First-principles data

Q: What does r2SCAN+rVV10 give for monoclinic NiZr₂GeSi (#12) (+1.2% isotropic strain within the (001) plane)?
A: The electronic density of states near the Fermi level (within about 0.2 eV) is 0.526 states/eV per atom.

Q: What does DFT-PBEsol give for monoclinic Co₂Ti₄ScY (#6)?
A: The electronic density of states near the Fermi level (within about 0.2 eV) is 1.277 states/eV per atom.

Task: estimate the HISS+SOC result for orthorhombic Zn₃AuSr₄ (#25) (-2% isotropic strain within the (001) plane).
Answer: electronic density of states near the Fermi level (within about 0.2 eV) 0.641 states/eV per atom

Task: estimate the rVV10+SOC result for Rh3Pb2S2 (R-3m) (+1.6% biaxial strain in the (0001) plane).
Answer: electronic density of states near the Fermi level (within about 0.2 eV) 0.603 states/eV per atom